First-principles data

Al2Be2Sm4O11(20-1) surface in No. 5 by r2SCAN (remark: 4f levels left out) => ionization energy 5.08 eV
PtBaSb in No. 194 by r2SCAN => modulus of elasticity in shear 24 GPa, Young's modulus E 65 GPa